Computed values

fluorinated (-111)-oriented slab of monoclinic HfO2 with 18.3 × 10¹⁴ fluorine atoms per cm², ligand transfer F* + Al(CH3)3 → CH3* + AlF(CH3)2, which hands CH3 to a top Hf atom (originally bonded to 5 F and 3 O; already with 2 CH3 in place of as many F), surface area of 1.31 nm² per cell by r²SCAN+rVV10 (remark: the saddle covers only part of the step; the starting surface has a lower form; the surface is metastable, as it has a lower form) → q_Bader(F, reacting atom) at the TS -0.82 e, q_Bader(Al, reacting atom) at the TS 2.41 e, q_Bader(C, reacting atom) at the TS -0.72 e
amorphous form of ZrF4, ligand transfer F* + AlCl(CH3)2 → Cl* + AlF(CH3)2, which hands Cl to a top Zr atom (originally bonded to 6 F), surface area of 1.39 nm² per cell by r²SCAN+rVV10 (remark: one site of one small amorphous model) → q_Bader(F, reacting atom) at the TS -0.86 e, q_Bader(Zr, reacting atom) at the TS 2.83 e, q_Bader(Al, reacting atom) at the TS 2.40 e, q_Bader(Cl, reacting atom) at the TS -0.62 e